Simulation summary

Task: estimate the TDDFT on the F centre (PBE0, in an embedded cluster) result for orthorhombic ordered MgSe0.5S0.5 (Pnma).
Answer: band-averaged optical absorption energy of the F centre calculated with TD-DFT 3.05 eV, position of the lowest-energy component of the F-center band from time-dependent DFT 2.56 eV and F-centre absorption band splitting by time-dependent density functional theory 0.90 eV